CsNiCl3 (#166) by WC => largest spin moment on one atom 1.481 μB [experimental value: CsNiCl3 (P63/mmc): ordered moment = 1.04 μB (for Ni, neutron scattering)]
HgMnTe2 (#115) by GGA-PBE => largest spin moment on one atom 4.093 μB
MnZnS2 (#8) by GGA-PBE => largest spin moment on one atom 4.136 μB
Cd2CrMnF10 (#14) by PBE+U => largest spin moment on one atom 3.840 μB